First-principles data

According to DFT (r2SCAN), MgRuRhSi [#216] has a Ru 4d projected DOS at the Fermi level (states/eV per Ru atom) of 0.50, a Rh 4d projected DOS at the Fermi level (states/eV per Rh atom) of 0.21 and a Si 3p projected DOS at the Fermi level (states/eV per Si atom) of 0.15.
At the DFT (r2SCAN) level, Zr₆MoZn [#139] shows a mean net atomic charge of Zr from Bader analysis of 0.43 e, a mean net atomic charge of Mo from Bader analysis of -1.49 e and a mean net atomic charge of Zn from Bader analysis of -1.08 e.
According to DFT (r2SCAN), V₅Cr [#65] has a reflectivity for light of wavelength 450 nm of 52 %, a reflectivity for light of wavelength 550 nm of 56 %, a reflectivity for light of wavelength 633 nm of 55 % and a reflectivity for light of wavelength 650 nm of 55 %.
According to DFT (r2SCAN), BaIr₂In₉ [#191] has a barium 5p occupation number per atom of 6.0, a band center ε_5p − EF of occupied Ba states of -14.86 eV, an iridium 5d occupation number per atom of 8.1, a band center ε_5d − EF of occupied Ir states of -3.12 eV, an indium 5s occupation number per atom of 1.1 and a band center ε_5s − EF of occupied In states of -5.90 eV.
At the DFT (r2SCAN) level, Hf₂MoCo [#123] shows a resistivity–mean free path product along the worst axis of 13.6 ×10⁻¹⁶ Ω m².
At the r2SCAN+U level, Ti₂(SO₄)₃ [#2] shows a C45 of -0.1 GPa, a C46 of -0.2 GPa and a C56 of -8.2 GPa.
According to DFT (r2SCAN), Pd4Cu3In [I4/mmm] has a Pd 4d projected DOS at the Fermi level (states/eV per Pd atom) of 0.17, a Cu 3d projected DOS at the Fermi level (states/eV per Cu atom) of 0.13, an In 5s projected DOS at the Fermi level (states/eV per In atom) of 0.070 and an In 5p projected DOS at the Fermi level (states/eV per In atom) of 0.34.
At the DFT (r2SCAN) level, EuI₃O₉ [#14] shows a magnetic moment of 0.46 μB per atom.